Calculated properties

At the r2SCAN+rVV10 level, Zr(0001) deposited on FeNi3(111) shows a work of separation of 4.51 J/m², a minimum distance across the interface d_min of 2.45 angstrom and a contact potential difference (CPD) of -0.751 eV.
According to r2SCAN+rVV10, Na3OCl(100) deposited on CaMg2N2(0001) has a work of separation of 0.929 J/m², a minimum distance across the interface d_min of 2.04 angstrom and an interface dipole potential of -0.707 eV.